| Formula | Space group | System | Functional | Remark | Defect formation energy [eV] |
|---|---|---|---|---|---|
| cubic Laves phase LaAl<sub>2</sub> | - | neutral N in an interstitial position, supercell of 24 atoms, under aluminum-rich conditions | HSE06 hybrid DFT | doubtful: it includes the strain energy of another functional's geometry | -0.66 |
| NbWS3Se | - | neutral S-on-Se antisite in a sheet, 36-atom cell, from the pure elements | PET-MAD-S 1.6 (machine-learned potential) | - | -0.40 |
| MgLa<sub>2</sub>YO | P4/mmm, #123 | neutral Y-on-Mg antisite defect, 40-site supercell, all Δμ = 0 relative to the elemental phases | HSE06 hybrid DFT | doubtful: it includes the strain energy of another functional's geometry | 0.49 |
| La<sub>2</sub>Ag<sub>3</sub>CuAl<sub>4</sub> | P-4m2, #115 | neutral Cu-on-Ag antisite defect (4-fold site), 40-site supercell, all Δμ = 0 relative to the elemental phases | DFT (PBEsol) | - | -0.03 |